Calculated properties

reaction Cu(Me-amd)* → Cu(CH3NC(CH3)NCH2)* + H* on Al-terminated θ-CuAl2(001) precovered with 15.7 Al per nm², 1.46 nm² cell, Me-amd: N,N'-dimethylacetamidinate; harmonic transition-state theory on r2SCAN+rVV10//rev-vdW-DF2 (remark: the same calculation in rev-vdW-DF2 missed its lab check on clean surfaces' barriers; the surface itself rearranges; no saddle was found on the path; may be too fast, as any rise to the separated fragments isn't counted); log10 of the reaction probability per collision from the gas (300 °C) 0.0
amorphous oxide of In and Ga in the atomic ratio 1:5, O atom (neighbours Ga at 1.86 Å (which has 4 O), Ga at 1.92 Å (5 O), In at 2.12 Å (5 O); 3.59 Å from the defect) at an O vacancy (charge 0; the missing O was bonded to 1 In and 2 Ga; nearest metals Ga at 1.5 Å, In at 1.8 Å, Ga at 2.3 Å, Ga at 3.2 Å and Ga at 3.4 Å), spectrum broadened by 1 eV, photon energies calibrated using the experimental ZnO peak; r2SCAN with half a core hole (remark: such values missed their lab check; a learned potential made the glass); onset of the O K-edge absorption (where the cross-section reaches 0.25 Mb) 532.30 eV; centroid of the O K-edge absorption (over 528 to 548 eV) 539.03 eV; peak energy of the O K-edge absorption (1st of 2 peaks) 537.5 eV; peak energy of the O K-edge absorption (2nd of 2 peaks) 539.2 eV
fluorinated monoclinic HfO<sub>2</sub>(001) with 7.6 × 10¹⁴ bridging F atoms/cm², Si atom (in C6H15O3Si; bonded to 3 O, and to O of the surface) of reacted Si(OEt)4 (split into C6H15O3Si (on Hf and O) and C2H5O (on Hf)), adsorbate coverage of 0.95 per nm²; HSE06 ΔSCF on r2SCAN+rVV10 geometries (remark: its lab check passed, but had no case like this; one of several forms of this termination; the surface is metastable, as it has a lower form; other products may be lower); core-level Si 2p3/2 binding energy (from the vacuum level of the adsorbate-free surface, calibrated to one measured line) 108.48 eV
a single Ni adatom on bare wurtzite ZnO(10-10); HSE06+D3(BJ)//r2SCAN+rVV10 (remark: the same calculation in r2SCAN+rVV10 missed its lab check on metal adatoms; the adatom is metastable, as it's lower once it enters or rearranges the surface; D3's coefficients switch near this geometry); adsorption energy from the free atom (negative if bound) -2.059 eV
SrZrO<sub>3</sub> perovskite, Sr site shared with 1 Bi and 1 K per 8 formula units, minimum-energy configuration among those sampled, fully optimized, P1 symmetry, a ≤ b ≤ c in pseudocubic notation, monodomain, clamped-cell response at 0 K; r2SCAN+rVV10 with PBEsol's Born charges and ε∞ (remark: not checked against measurements; functionals give different space groups; the cell is polar, so this may be a frozen ferroelectric's response); permittivity between fields of ±1 MV/cm (along b) 41.4; polarization induced by 1 MV/cm (along b, in the stiffer sense) 3.45 μC/cm²; energy density stored at 1 MV/cm (along b, in the stiffer sense) 1.71 J/cm³; polarization induced by 1 MV/cm (along b, in the softer sense) 3.70 μC/cm²; energy density stored at 1 MV/cm (along b, in the softer sense) 1.88 J/cm³
amorphous SiO2 with 4.1 OH per nm², band of the Si-O stretch of OH bonded to Si (mixed with the motion of the slab's own bonds; the higher in wavenumber of 2 such; one mode per cell) at the reacting site before the step O-H* + O-Si(nPr)Cl2* → (O)2Si(nPr)Cl* + HCl (earlier: Si(nPr)Cl3 binds at O-H and loses Cl as HCl), 1.5 nm² cell; rev-vdW-DF2 (remark: one small patch, and a learned potential made the glass); mean length of the stretching bonds 1.624 Å
amorphous oxide of Ga and Zn in the atomic ratio 2:1, Ga atom (with a share of the trapped electrons; neighbours O at 1.84, 1.95 and 2.07 Å; nearest metal Ga at 2.64 Å; 1.54 Å from the defect) at an O vacancy (charge 0; the missing O was bonded to 3 Ga; nearest metals Ga at 1.4 Å, Ga at 1.5 Å, Ga at 2.8 Å, Ga at 3.4 Å and Ga at 3.6 Å); LAK ΔSCF on r2SCAN geometries (remark: not checked against measurements; a learned potential made the glass; includes a lasting rearrangement of the glass); core-level Ga 2p binding-energy shift (relative to its element's mean in the defect-free film) -0.40 eV
zirconium silicate (ZrSiO<sub>4</sub>) [I4<sub>1</sub>/amd, #141], Cu atom occupying a Zr lattice site; r2SCAN with HSE06 band edges (remark: less sure for a partly filled d or f shell; an unsure finite-size correction; the host's gap may be too narrow; this method missed its lab check); transition level above valence band (-2/-3) 4.89 eV; transition level below conduction band (-2/-3) 1.56 eV
near-interfacial O_i defect in an a-HfO<sub>2</sub>/a-In<sub>2</sub>O<sub>3</sub> stack, 1.1 Å into the amorphous In2O3 from interface 2, bonded to 2 In + 1 O at charge +2, bonded to 1 Hf + 3 In at charge -2, Fermi level at the VBM of amorphous In2O3, against O2 molecules; HSE06 (remark: one site in one model; includes a wider rearrangement of the stack; the defect moves or rebonds away from this site; not converged with the cell's size; not checked against measurements); formation energy (charge 0) 0.69 eV; formation energy (charge -1) 3.08 eV
ordered Mg<sub>0.5</sub>Zn<sub>0.5</sub>Se [P-4m2, #115], B atom occupying a Mg lattice site, alloy with an ordered atomic arrangement; DD-RSH-CAM; distance from the B atom to its nearest neighbour, Se (charge +1) 2.11 Å; displacement of the B atom from the lattice site (charge +1) 0.01 Å; distance from the B atom to its nearest neighbour, Se (charge -1) 2.15 Å; displacement of the B atom from the lattice site (charge -1) 1.47 Å
molybdenum (110) (clean starting surface, added chlorine coverage 3.6 nm⁻²), recoil ejection of MoCl from the surface, MoCl with its shared ligands kicked outward normal to the surface, its Mo bonded to 10 surface Mo atoms and its Cl atoms making 2 bonds to surface Mo, Mo 1.92 Å under the uppermost atom, 0.84 nm², 0 K, one run at 9.604 eV recoil; r2SCAN molecular dynamics; greatest force pulling the MoCl back 3.51 eV/Å; rise of the MoCl at the greatest force 1.07 Å; angle of its flight from the normal (as the MoCl comes clear) 11 degrees; kinetic energy of its lateral motion (as the MoCl comes clear) 0.02 eV; kinetic energy of its rotation and vibration (as the MoCl comes clear) 0.54 eV; kinetic energy of the slab (as the MoCl comes clear) 0.33 eV
clean (111) surface of platinum, surface Pt atom (bonded to H and 9 Pt; level with the adsorbate-free surface's top heavy atom; one of 4 alike) beside reacted SiH3(NiPr2) (split into C6H14NSi (on Pt) and 3 × H (on Pt)), adsorbate coverage of 0.94 per nm²; RPBE ΔSCF on r2SCAN+rVV10 geometries (remark: its lab check passed, but had no case like this; other products may be lower); core-level Pt 4f7/2 binding energy (from the Fermi level, calibrated to one measured line) 70.84 eV; core-level Pt 4f7/2 binding-energy shift (relative to the substrate's own line) -0.22 eV
a-InGaZnO (In:Ga:Zn = 3:1:1), O atom (bonded to 2 In and 2 Zn; 3.31 Å from the defect) at an O vacancy (charge +2; the missing O was bonded to 3 In and 1 Zn; nearest metals In at 2.5 Å, In at 2.6 Å, Zn at 2.7 Å, In at 2.9 Å and In at 3.4 Å); LAK on r2SCAN geometries (remark: such values missed their lab check; a learned potential made the glass; the sign means little, as η is near 1); quadrupole coupling C_Q of ¹⁷O 1.99 MHz
gas-phase reaction Ni(tmeda)Cl<sub>2</sub> + SiH(CH<sub>3</sub>)<sub>3</sub> → NiH(tmeda)Cl + SiCl(CH<sub>3</sub>)<sub>3</sub>, tmeda: tetramethylethylenediamine; ωB97X-D3(BJ); Si-Cl distance (new bond in the second product) 2.08 Å; Si-Cl Mayer bond order (new bond in the second product) 1.09; Hirshfeld charge on the Si in the second product 0.39 e
Pd migration in bulk fcc Ir; r2SCAN (remark: this method missed its lab check); energy of the substitutional Pd above the most stable state of Pd there 0.00 eV; energy of the pair of substitutional Pd and a vacancy on Ir sites above the most stable state of Pd there 1.56 eV
bare TiN(100), one impact of a neutral 25 eV Kr atom, incident along the normal, on a line that passes 1.08 Å from N at the top and 1.12 Å from Ti 0.2 Å below the top, slab at 0 K, at the moment of the greatest force on the projectile; r2SCAN molecular dynamics (remark: one trajectory, not a mean); force on the projectile 26.1 eV/Å; distance from the projectile to the nearest Ti atom 1.86 Å; depth of the projectile (below the host's highest atom, negative above it) -1.09 Å; kinetic energy of the projectile 8.47 eV
a shorted capacitor of polar (Pca21) Hf0.5Zr0.5O2 (001) between Ti-ended TiN(111) electrodes, 8 cation planes thick, ordered alloy, rock-salt TiN strained to fit the film, abrupt single-domain model, polarization counted from cubic fluorite, with Sc in place of all the outermost cations and 1/2 O removed for each outermost cation at its top interface, at the top electrode; PBEsol on r2SCAN+rVV10 geometries (remark: the same calculation in r2SCAN+rVV10 missed its lab check; a band edge may be pinned at the Fermi level; electrons in the film probably pin an interface's barrier; includes any change in the interface's bonding); change in the electron barrier on polarization switching (pointing away from the electrode minus toward it) 1.45 eV
purple plague (AuAl<sub>2</sub>) [Fm-3m, #225], Mo diffusing by the vacancy mechanism, occupying the Al lattice site, associated with a missing Al atom; r2SCAN; Bader charge of Mo (at the transition state) 0.60 e; magnetic moment of Mo (at the transition state) 2.55 μB; relaxation volume (at the transition state) 2.2 Å³; shortest Mo-Au distance (at the transition state) 2.61 Å; shortest Mo-Al distance (at the transition state) 2.83 Å
wurtzite aluminum nitride [P6<sub>3</sub>mc, #186], Ge atom occupying an Al lattice site complexed with a C atom occupying a N lattice site, charge -1, spin 1/2, about Cs symmetry, nucleus: Al with 4 N at 1.87 to 1.91 Å, 2.95 Å from the atom with the most spin, mean of 2 alike; HSE06 (remark: this charge is never the stable one; the isotropic part lacks core polarization); principal ²⁷Al hyperfine value (smallest in size) -6.82 MHz; principal ²⁷Al hyperfine value (middle in size) -11.5 MHz; principal ²⁷Al hyperfine value (largest in size) -11.7 MHz
6-layer stack of BN in Ab Ca Ab Bc Ab Bc stacking, stacking written from the bottom layer up, anion sites capitalized; optB86b-vdW (remark: not checked against measurements); spacing between the facing atomic planes of layers 1 and 2 (from the bottom) 3.255 Å; spacing between the facing atomic planes of layers 2 and 3 (from the bottom) 3.247 Å; spacing between the facing atomic planes of layers 3 and 4 (from the bottom) 3.248 Å; spacing between the facing atomic planes of layers 4 and 5 (from the bottom) 3.246 Å; spacing between the facing atomic planes of layers 5 and 6 (from the bottom) 3.255 Å
Al<sub>2</sub>O<sub>3</sub> film on the GaN(0001) substrate, O atom (bonded to 3 Al at 1.78 to 1.85 Å; 3.5 Å from the defect's centre; 1.4 Å into the amorphous Al2O3 from the interface at the N face (000-1) of GaN) at an N dangling bond (backed by three Ga) with O in place of the N (charge 0; 1.2 Å into the GaN from the interface at the N face (000-1) of GaN) in a stack; HSE06 ΔSCF (remark: atoms' shifts narrowly missed their lab check; one small model of the interface; the glass has partly ordered); core-level O 1s binding-energy shift (relative to the same atom without the defect) -0.05 eV
regular O atom (as a self-trapping site) near the interface of amorphous HfO2 on amorphous SiO2, distance to interface 2 = 0.6 Å, in a-HfO<sub>2</sub>, nearest neighbors 1 × Hf, 1 × Si; TASK (remark: one site in one model; shallow levels aren't counted); stable charge across the gap of amorphous HfO2 0.00 e
diamond-cubic germanium [Fd-3m, #227], Cr interstitial defect, at the measured lattice, charge +1, spin 5/2, about Td symmetry, nucleus: Cr with 10 Ge at 2.57 to 2.86 Å, part of the defect and with the most spin; HSE06 (remark: transition-metal guests' couplings missed their lab check; the orbital term is left out, and may be large); principal ⁵³Cr hyperfine value (smallest in size) 19.3 MHz; principal ⁵³Cr hyperfine value (middle in size) 19.3 MHz; principal ⁵³Cr hyperfine value (largest in size) 19.3 MHz; core-polarization part of the isotropic ⁵³Cr hyperfine coupling 44.8 MHz
amorphous In-Zn oxide (In:Zn = 1:2), Zn atom (bonded to 4 O; to 5 O without the defect; 3.44 Å from the defect) at interstitial H (charge -1; as a hydroxyl; nearest metals Zn at 2.4 Å, Zn at 2.4 Å, In at 2.6 Å, In at 2.7 Å and Zn at 2.7 Å); r2SCAN (remark: not checked against measurements; a learned potential made the glass; it may ionize in a larger cell; metals trap two of the electrons, and in HSE06 such forms are almost never as stable as charge +1; includes a lasting rearrangement of the glass; without the cell's charged background, about 0.2 eV higher per unit of positive charge; with the core hole its sign may differ); initial-state Zn 1s binding-energy shift (relative to its element's mean in the defect-free film) -0.04 eV; initial-state Zn 1s binding-energy shift (relative to the same atom without the defect) -0.20 eV
otherwise H-covered 4H-SiC(11-20), reaction C2H4(g) → C2H4* (addition to dangling bonds; one C atom bonds to each site) at two top atoms that face each other across a trough (bare Si and bare C), 1.07 nm² cell; r2SCAN+rVV10; length of the new C-Si bond in the product 1.90 Å; length of the new C-C bond in the product 1.58 Å
rock-salt MgO:Al with 4 Al substituting for Mg and 2 Mg vacancies, 16 formula units, lowest-energy ordering found, stress-free, C2/m symmetry, pseudocubic a ≤ b ≤ c, single-domain clamped crystal at 0 K; r2SCAN+rVV10 with PBEsol's Born charges and ε∞ (remark: this method missed its lab check; r2SCAN+rVV10 misses the rise in permittivity seen in real (Be,Mg)O films); mean static permittivity 16.5; static permittivity along a 30.1; static permittivity along b 9.43; static permittivity along c 9.88
clean (010) face of orthorhombic NiSi (Pnma, shortest axis b), I atom (bonded to Ti, and to 2 Ni of the surface) of intact adsorbed TiI4, adsorbate coverage of 0.89 per nm²; r2SCAN on r2SCAN+rVV10 geometries (remark: the thin slab distorts; the surface is metastable, as it has a lower form; partly dissociated, with a bond stretched by over 18%; at best metastable, as a reacted form is lower); Bader charge of I (ground state) -0.31 e; Bader charge of I (with the core hole, counting its charge) 0.02 e; adsorbate's gain of Bader electrons with the core hole (which overstates the charge transfer) 0.77
additional germanium atom in the amorphous Ru<sub>50</sub>Ti<sub>50</sub> matrix, geometry-optimized from the largest cavities, site average; r2SCAN (remark: not checked against measurements; a learned potential made the glass); solution energy (against bulk Ge) -0.53 eV; solution energy at the easiest hop's saddle (against bulk Ge) 0.50 eV
clean (100) surface of copper, C atom (in CO; bonded to O, and to 4 Cu of the surface) of reacted Mo(CO)6 (split into C5MoO5 (on Cu) and CO (on Cu)), adsorbate coverage of 0.99 per nm²; r2SCAN on r2SCAN+rVV10 geometries (remark: other products may be lower); Bader charge of C (ground state) 0.58 e; Bader charge of C (with the core hole, counting its charge) -0.12 e; adsorbate's gain of Bader electrons with the core hole (which overstates the charge transfer) 1.19
amorphous oxide of Ga and Zn in the atomic ratio 1:1, Ga atom (neighbours O at 1.84, 1.84 and 1.86 Å; H at 1.61 Å; nearest metal Zn at 2.85 Å; 1.52 Å from the defect) at an O vacancy holding one H (charge +1; as H on metal; the missing O was bonded to 2 Ga and 1 Zn; nearest metals Ga at 1.5 Å, Ga at 2.1 Å, Zn at 2.3 Å, Ga at 3.3 Å and Ga at 3.4 Å); LAK ΔSCF on r2SCAN geometries (remark: not checked against measurements; a learned potential made the glass; without the cell's charged background, about 0.2 eV higher per unit of positive charge); core-level Ga 2p binding-energy shift (relative to its element's mean in the defect-free film) 0.12 eV
a-InGaZnO (In:Ga:Zn = 2:1:3), O atom (neighbours Ga at 1.81 Å (which has 4 O), Zn at 2.03 Å (4 O), In at 2.07 Å (5 O)), quenched structure 7, no defects, broadening of 1 eV, energy axis shifted so the ZnO peak matches experiment; r2SCAN with a full core hole (remark: such values missed their lab check; a learned potential made the glass); onset of the O K-edge absorption (where the cross-section reaches 0.25 Mb) 531.76 eV; centroid of the O K-edge absorption (over 528 to 548 eV) 538.73 eV; peak energy of the O K-edge absorption (1st of 3 peaks) 533.2 eV; peak energy of the O K-edge absorption (2nd of 3 peaks) 537.1 eV; peak energy of the O K-edge absorption (3rd of 3 peaks) 540.1 eV
freestanding ZrO<sub>2</sub> membrane with (011) faces and 8 cation layers, derived from the polar oIII polymorph (Pca2_1), polarized along c, with F⁻ adsorbates on the positive surface and fluorine substituted for oxygen on the negative, each at a coverage of 2 per 38 Å²; HSE06 on r2SCAN+rVV10 geometries (remark: not checked against measurements; includes the effect of the field from its faces' net charge; the bare film is only metastable; it may have no barrier to the lower form; only metastable); energy change from the bare film (per pair of charges put on the faces, taking up HF and giving off H2O, negative if favorable) -2.283 eV